{"formula": "orthorhombic BaSnOTe", "sg": "Pnma, #62", "xc": "r²SCAN+rVV10", "remark": "without LO-TO splitting", "highest Γ-point phonon frequency [cm^-1]": 578}